At the HSE level, YRh2GaSi (100) (P4/nmm) (6.1 Å thick film) shows an E_vac − EF of 4.10 eV.
According to r²SCAN, LaPt3Sb (100) (I4mm) (12.5 Å thick film) has an E_vac − EF of 3.78 eV.
At the HSE level, Rh2Sn3 (11-20) (P63/mmc) (8.3 Å thick film) shows an E_vac − EF of 4.48 eV.
At the HSE level, ZrPd2Cu (100) (Pmmn) (9.1 Å thick film) shows an E_vac − EF of 4.27 eV.
At the GGA-PBEsol level, the (100) surface of Ir3RhIn4 (I4/mmm) (9.1 Å film) shows an E_vac − EF of 4.82 eV.
At the HSE12 level, MgIrGe (100) (P4/nmm) (12.2 Å thick film) (remark: doubtful: the k-mesh, or the interpolation on it, may be too coarse) shows an E_vac − EF of 4.40 eV.
At the GGA-PBEsol level, the (100) surface of Ni7Al (I4/mmm) (8.7 Å film) shows an E_vac − EF of 4.94 eV.
According to HSE, scandium monotelluride (110) (P4/nmm) (11.3 Å thick film) has an E_vac − EF of 3.42 eV.
At the rev-vdW-DF2 level, CrB-type LaGa (100) (8.9 Å thick film) shows an E_vac − EF of 2.87 eV.
At the GGA-PBEsol level, ruthenium dinitride (100) (Pnnm) (8.1 Å thick film) shows an E_vac − EF of 4.62 eV.
According to r²SCAN, the (110) surface of MgLa2Zn (Fm-3m) (13.4 Å film) has an E_vac − EF of 3.30 eV.
At the HSE level, SrIrCoB2 (100) (I-4m2) (7.5 Å thick film) shows an E_vac − EF of 3.91 eV.
According to r²SCAN, a (10-11)-oriented film of AgCu2Sn4 (approximately 7 Å thick, indexed in the ordered unit cell, with Bi on the outermost Sn sites) has an E_vac − EF of 4.25 eV.
At the r²SCAN level, Hf2FeIn (110) (P4/mmm) (4.3 Å thick film) shows an E_vac − EF of 4.13 eV.
At the GGA-PBEsol level, Y3ZnGa2 (10-10) (P-3m1) (4.3 Å thick film) shows an E_vac − EF of 3.28 eV.
At the MS-PBEl level, a (010) film of Ca6Pd5Ag (about 15 Å thick ({110} on the underlying cubic axes), with La for the outermost Ca) shows an E_vac − EF of 2.55 eV.
According to r²SCAN, Ca3Ni2Sn4 (010) (C2/m) (9.1 Å thick film) has an E_vac − EF of 3.90 eV.
At the r²SCAN level, La2Sc3 (11-20) (R-3m) (6.8 Å thick film) shows an E_vac − EF of 2.95 eV.
At the r²SCAN level, a (100) film of HfZrMo (about 8 Å thick, with Sc for the outermost Zr) shows an E_vac − EF of 3.11 eV.
According to HSE, the (100) surface of FeCo5Zn2 (I4/mmm) (3.9 Å film) (remark: doubtful: the cells may be in different spin or electronic states, so their differences needn't come from the stated change) has an E_vac − EF of 4.27 eV.
At the GGA-PBEsol level, the (11-20) surface of CoPdCuSn (P3m1) (5.8 Å film) shows an E_vac − EF of 4.45 eV.
At the HSEsol level, a (101)-oriented film of Hf2Ni2Ga (approximately 12 Å thick, indexed in the ordered unit cell, with Co on the outermost Ni sites) shows an E_vac − EF of 3.61 eV.
According to GGA-PBEsol, Co2PtNi2 (001) (C2/m) (8.1 Å thick film) has an E_vac − EF of 4.33 eV.
At the HISS level, Zr2TiIr2In3 (010) (Amm2) (6.4 Å thick film) shows an E_vac − EF of 4.14 eV.